First-principles data

| Formula | Symmetry | Method | Calculated smallest direct gap [eV] |
|---|---|---|---|
| Pb5ZnSe6 | C2/m | GW (G0W0 from HSE06) | 1.107 |
| monoclinic ordered Pb3Zn2SeTe0.5S3.5 | Pm, No. 6 | HSE06 | 1.369 |